Computed values

## quartz (silicon(IV) oxide) in P3_221, Na in an interstitial position, q = +1, point group C1, approximately C2
PBEsol at r2SCAN's lattice results
mean distance from Na to 2 O neighbours (for the defect's Na): 2.170 Å